According to r2SCAN+rVV10, C11H9F2NO3 (space group P21) has a second-order elastic constant C11 of 22.4 GPa, a second-order elastic constant C12 of 10.8 GPa, a second-order elastic constant C13 of 13.4 GPa, a second-order elastic constant C22 of 17.6 GPa, a second-order elastic constant C23 of 11.8 GPa and a second-order elastic constant C33 of 19.2 GPa.

At the r2SCAN level, tetragonal Al4AuPt3La2 (space group P-4m2, no. 115) shows a 5d orbital population per La atom (occupied states) of 2.1, a La 5d-band center vs. EF (occupied states) of -2.52 eV, a 4f orbital population per La atom (occupied states) of 0.2, a La 4f-band center vs. EF (occupied states) of -2.00 eV, a 5d orbital population per Pt atom (occupied states) of 9.0 and a Pt 5d-band center vs. EF (occupied states) of -3.65 eV.

At the r2SCAN level, tetragonal Au4PdSr2Ge3 (space group P-4m2, no. 115) shows a density of states at the Fermi level of 0.43 per eV per atom.

According to r2SCAN+U, monoclinic NpBa2K2O6 (space group C2/m, no. 12) has a depth of the other spin channel's band edge below the valence band maximum of 0.14 eV and an opposite-spin conduction band edge above the CBM of 0.17 eV.

At the r2SCAN level, La3Ni4Sn2 (space group C2/m) shows a PDOS(EF) of lanthanum 5d orbitals per eV per atom of La of 0.58, a PDOS(EF) of lanthanum 4f orbitals per eV per atom of La of 0.063, a PDOS(EF) of nickel 3d orbitals per eV per atom of Ni of 0.50, a PDOS(EF) of tin 5s orbitals per eV per atom of Sn of 0.022 and a PDOS(EF) of tin 5p orbitals per eV per atom of Sn of 0.40.

According to r2SCAN, cubic AgAu2Ge (space group Fm-3m, no. 225) has an average atomic basin volume of gold from Bader analysis of 19.9 Å³, an average atomic basin volume of silver from Bader analysis of 15.7 Å³ and an average atomic basin volume of germanium from Bader analysis of 15.6 Å³.

According to r2SCAN+U, rhombohedral Mo3K2CsF12 (space group R-3m, no. 166) has a depth of the other spin channel's band edge below the valence band maximum of 0.23 eV and an opposite-spin conduction band edge above the CBM of 0.12 eV.

According to r2SCAN, orthorhombic AuCoZr (space group Cmcm, no. 63) has a second-order elastic constant C44 of 66.0 GPa, a second-order elastic constant C55 of 85.3 GPa and a second-order elastic constant C66 of 59.9 GPa.

At the r2SCAN level, Rb2B12H12 (space group Fm-3) shows a ΔHf of -0.42 eV/atom.

At the r2SCAN level, ZnIn2 (space group Fm-3m) shows a minimum Zn–In interatomic distance of 2.83 Å.

According to r2SCAN+U, Ni3PdO6 (space group R3) has a 3d orbital population per Ni atom (occupied states) of 8.1, a barycentre of the filled part of the Ni 3d band referenced to the valence band edge Ev of -3.47 eV, a 4d orbital population per Pd atom (occupied states) of 7.9, a barycentre of the filled part of the Pd 4d band referenced to the valence band edge Ev of -4.08 eV, a 2p orbital population per O atom (occupied states) of 5.0 and a barycentre of the filled part of the O 2p band referenced to the valence band edge Ev of -3.77 eV.

According to r2SCAN, hexagonal Rh6SrSiAs3 (space group P-6m2, no. 187) has an unscreened Drude plasma energy of 3.44 eV, a minimum unscreened plasma energy over polarizations of 3.23 eV, an energy of the lowest plasmon mode of 18.61 eV, a solar energy absorption of an opaque layer of 46 %, a visible light transmission (VLT) through a 10 nm film of 22 % and a spectral width of the indefinite-permittivity range of 0.00 eV.

At the r2SCAN level, AgAuF5 (space group P-1) shows a shear modulus of elasticity of 12.9 GPa, a Young modulus of 34.2 GPa, a ν of 0.32, a mass per unit volume of 6.20 g cm⁻³, a bulk modulus of 24.3 GPa and a universal anisotropy index A^U of 9.6.

At the r2SCAN shifted to the HSE06 gap level, rhombohedral PbTi4P6O24 (space group R-3, no. 148) shows a refractive index extrapolated to infinite wavelength of 1.86, a high-frequency dielectric constant of 3.48, a n at 589 nm of 1.92, a double refraction at long wavelengths of 0.036, a birefringence Δn at 589 nm of 0.040 and an Abbe number of 23.

According to r2SCAN, monoclinic Pt4Sr3Si2 (space group C2/m, no. 12) has a volume of 22.6 Å^3/atom.

At the r2SCAN+rVV10 level, Rb2Tl2GeO4 (space group P21/m) shows a mh at 2° to [001] of 1.4 m0, an effective mass of holes in the b direction of 2.3 m0 and a m* of holes at 2° from the normal to (100) of 2.7 m0.